DFT results

## Pt1 Te4 W1, two-dimensional (2D) nanosheet
PBE results
vacuum work function: 4.2 eV

## Ge1 Hf1 O8 Si2 [I-4m2], -2% isotropic strain within the (001) plane
PBE0 results
calculated E$_g$^dir: 4.254 eV

## zinc blende boron nitride, +1% isotropic strain within the (001) plane
PBE results
strain energy per atom: 3.028 meV/atom
mean in-plane stress σ$_∥$ (positive = tensile): 8.448 GPa

## Mg5 O7 Sn2 [C2/m], in the Mg$_5$Zn$_2$O$_7$ lattice
HSE03 results
calculated E$_g$^dir: 0.918 eV

## WVN2 [P4/mmm]
r²SCAN results
remark: doubtful
magnetic moment: 0.3 μB/atom

## As1 Ga1 Se2 Te1 [R3m]
PBE+D3(BJ) results
V/N: 24 Å³/atom

## Ag1 I2 Rb1 [P-3m1]
HSE03 results
calculated E$_g$^dir: 3.173 eV

## NaLi7O4 [Cm], +1% biaxial strain in the (010) plane
PBE results
V/N: 10 Å³/atom